We ran r2SCAN meta-GGA on Ge₂Li₆O₇ in P2₁/c and found that its conduction-band effective mass is 0.57 m₀.

When LiSSeY in R3m is calculated with r2SCAN meta-GGA, the conduction-band effective mass is 0.49 m₀.

When BaS₃V in Cmc2₁ is calculated with r2SCAN meta-GGA, the conduction-band effective mass is 4.10 m₀.

We ran r2SCAN meta-GGA on O₈Rb₃ScV₂ in P3̄m1 and found that its conduction-band effective mass is 1.60 m₀.

We ran r2SCAN meta-GGA on BEu₃O₉W in P6₃ and found that its conduction-band effective mass is 41.00 m₀.

When LaLi₃Te₃ in R3̄ is calculated with r2SCAN+rVV10, the conduction-band effective mass is 1.10 m₀.

We ran r2SCAN meta-GGA on Ba5Ti2N6 in P-1 and found that its conduction-band effective mass is 1.10 m₀.

We ran r2SCAN meta-GGA on ScGaO3 in P63/mmc and found that its conduction-band effective mass is 0.41 m₀.

We ran r2SCAN+rVV10 on C₁₀H₁₄Cl₂N₂O₂Pd in P1̄ and found that its conduction-band effective mass is 8.30 m₀.

When C₁₁H₉CeN₂O₇ in P1̄ is calculated with r2SCAN+rVV10, the conduction-band effective mass is 11.00 m₀.

When MgNi₂O₆W in R3 is calculated with r2SCAN+U, the conduction-band effective mass is 6.70 m₀.

When FOSc in Fddd is calculated with r2SCAN meta-GGA, the conduction-band effective mass is 1.90 m₀.

When FeSnW in F4̄3m is calculated with r2SCAN meta-GGA, the conduction-band effective mass is 0.22 m₀.

We ran r2SCAN+rVV10 on Ba₆Br₃NP₂ in C2/m and found that its conduction-band effective mass is 0.60 m₀.

We ran r2SCAN meta-GGA on Bi₂NaO₆Sb in R3 and found that its conduction-band effective mass is 1.40 m₀.

We ran r2SCAN+rVV10 on BaNpS₄Tl in I4mm and found that its conduction-band effective mass is 4.80 m₀.

When Br₈Ca₂CdSr in P2/m is calculated with r2SCAN+rVV10, the conduction-band effective mass is 0.58 m₀.

When C18H14BrN3O2 in P-1 is calculated with r2SCAN+rVV10, the conduction-band effective mass is 8.00 m₀.

When NaTl3In2Br6 in C2/m is calculated with r2SCAN+rVV10, the conduction-band effective mass is 0.36 m₀.

We ran r2SCAN+rVV10 on S₃SnSr₂ in Immm and found that its conduction-band effective mass is 0.22 m₀.

We ran r2SCAN+rVV10 on NbRb₂SSe₂ in C2/m and found that its conduction-band effective mass is 1.70 m₀.

We ran r2SCAN+rVV10 on C18H20N2 in P21/c and found that its conduction-band effective mass is 3.30 m₀.

When ordered Rb₀.₅Li₀.₅DyO₂ in Cmcm is calculated with r2SCAN meta-GGA, the conduction-band effective mass is 0.74 m₀.

When C₁₃H₉Cu₂N₃O₄ in Pc is calculated with r2SCAN+rVV10, the conduction-band effective mass is 2.50 m₀.